First-principles data

At the r²SCAN with HSE06 band edges level, Cr on Al's site in InAl3P4 (P-43m) (an ordered alloy) (remark: such peaks were too low in GaN; this method missed its lab check on levels) shows a luminescence band maximum for radiative capture of a hole by the defect with charge -1 of 1.36 eV.
According to r²SCAN with HSE06 band edges, Cd incorporated on the Be sublattice (Cd_{Be}) in wurtzite beryllia (P6₃mc) (remark: a charge may not be stable; such peaks were too low in GaN) has a luminescence band maximum for radiative capture of a hole by the defect with charge -1 of 6.81 eV.
According to r²SCAN with HSE06 band edges, Mo incorporated on the Si sublattice (Mo_{Si}) in silicon carbodiimide nitride (Aea2) (remark: such peaks were too low in GaN) has a photoluminescence peak energy for radiative recombination of a conduction-band electron with the defect in charge state +1 of 2.87 eV.
According to r²SCAN+rVV10 with HSE06 band edges, interstitial Ti in rhombohedral Bi2Te3 (R-3m) (remark: a lower state may be missing; such peaks were too low in GaN; this method missed its lab check on levels) has a photoluminescence peak energy for radiative recombination of a conduction-band electron with the defect in charge state +3 of 0.41 eV.
According to r²SCAN+rVV10 with HSE06 band edges, Ru incorporated on the Al sublattice (Ru_{Al}) in ordered AlSb₀.₇₅As₀.₂₅ (P4̄3m) (chemically ordered alloy) (remark: such peaks were too low in GaN) has a photoluminescence peak energy for radiative recombination of a conduction-band electron with the defect in charge state +1 of 0.73 eV.
According to r²SCAN with HSE06 band edges, interstitial Pd in rhombohedral YOF (R-3m) (remark: a lower state may be missing; such peaks were too low in GaN) has a photoluminescence peak energy for radiative recombination of a conduction-band electron with the defect in charge state +1 of 2.26 eV.
According to r²SCAN with HSE06 band edges, Ca incorporated on the B sublattice (Ca_{B}) in cubic boron phosphide (remark: such peaks were too low in GaN; this method missed its lab check on levels) has a luminescence band maximum for radiative capture of a hole by the defect with charge -1 of 1.40 eV.